trigonal barium disilicide (P-3m1, No. 164) (under an applied pressure of 2 GPa) was studied in r²SCAN, where its density of states N(E) averaged over approximately EF ± 0.2 eV equals 0.306 states/eV per atom, its Voigt–Reuss–Hill shear modulus equals 44.81 GPa, its VRH Young's modulus equals 109.0 GPa, its C11 equals 135.4 GPa, its C12 equals 40.01 GPa and its C13 equals 35.68 GPa.
CuAgCdSiS2Te2 (C2) was studied in LDA, where its volume equals 23.7 A^3/atom.
Within optB88-vdW, GaInNAs (Pmn2_1, No. 31) ((001)-plane biaxial strain: -1%) is found to have a volume of 19.2 A^3/atom.
Nb4W (I4/m) was studied in HSE06 (remark: doubtful: the k-mesh, or the interpolation on it, may be too coarse), where its lowest optical phonon frequency at Γ (imaginary shown as negative) equals 146.1 1/cm.
Within PET-OMAD-S (machine-learned potential), Hg2AgAlTe4 (I-42m, No. 121) (remark: without LO-TO splitting) is found to have a highest phonon wavenumber at q = 0 (without LO–TO splitting) of 292 1/cm.
iron(II) sulfide (P6_3/mmc, No. 194) was studied in HSE06 (remark: without LO-TO splitting), where its highest phonon wavenumber at q = 0 (without LO–TO splitting) equals 378 1/cm.
Within PBEsol, PbVAsO6 (P312, No. 149) is found to have a lowest optical phonon frequency at Γ (imaginary shown as negative) of -127.7 1/cm.
Within LDA, MgCd3Se2Te2 (Cmm2, No. 35) is found to have a calculated smallest direct gap of 0.786 eV.
CsCl-type cobalt monosilicide (Pm-3m, No. 221) was studied in HSE06, where its volume equals 10.5 A^3/atom.
Nb2IrZn (P4/mmm, No. 123) was studied in PBEsol, where its ΘD (elastic) equals 371.9 K.
Within HSE12s, W3Mo (Pm-3n) is found to have a calculated VBM–CBM gap of 0.00 eV.
InGa2P3 (I-4m2, No. 119) ((001)-plane biaxial strain: -2.4%) was studied in DD-RSH-CAM, where its calculated smallest direct gap equals 2.111 eV.
Within TPSS, ZnCd3S4 (P-43m, No. 215) is found to have a ΔE_mix vs. F-43m ZnS and F-43m CdS of 10.84 meV per atom.
SnCdS2 (C2, No. 5) was studied in r²SCAN (remark: doubtful: it relaxed to a cell whose proportions differ from the given one's by over 8%), where its formation enthalpy equals -0.56 eV per atom.
Within PBEsol, Mg3Cd3Se2Te4 (P3m1, No. 156) is found to have a reciprocal of the direction-averaged inverse hole effective mass of 0.288 mₑ, a Voigt–Reuss–Hill shear modulus of 13.22 GPa, a VRH Young's modulus of 35.81 GPa, a C11 of 60.62 GPa and a C12 of 34.66 GPa.
Within r²SCAN, In3Al3NP5 (P3m1, No. 156) (under an applied pressure of 1.5 GPa) (remark: without LO-TO splitting) is found to have a highest phonon wavenumber at q = 0 (without LO–TO splitting) of 532 1/cm.
Within r²SCAN, SrLaIr4 (F-43m) is found to have a volume of 19.0 A^3/atom.
AgCu2AlO4 (I-42m, No. 121) was studied in PET-OMat-S (machine-learned potential), where its bulk modulus K equals 108 GPa.
Within MS1, AgMg2GaO4 (I-42m, No. 121) is found to have a calculated smallest direct gap of 1.593 eV.
Within PBEsol, MgAgSe2O6 (C2/m) (+1.2% uniaxial strain along [100]) is found to have a density of states N(E) averaged over approximately EF ± 0.2 eV of 0.232 states/eV per atom, a strain-induced change in total energy of 0.155 meV per atom and a uniaxial tensile stress (negative in compression) of 0.306 GPa.
Within PET-MAD-S 1.6 (machine-learned potential), Cu2ZnSiS2Te2 (C2, No. 5) ((001)-plane biaxial strain: +0.75%) is found to have a volume of 22.0 A^3/atom.
Nb2Pt (I4/mcm, No. 140) was studied in PET-OMat-S (machine-learned potential) (remark: without LO-TO splitting), where its highest phonon wavenumber at q = 0 (without LO–TO splitting) equals 254 1/cm.
Within PBEsol, KSr2InBr6 (R3, No. 146) is found to have a volume of 37.5 A^3/atom.
Within HSE06, AuInSn (P6_3mc, No. 186) (remark: doubtful: it includes the strain energy of another functional's geometry) is found to have a relative energy vs. the F-43m polymorph of 65.10 meV per atom.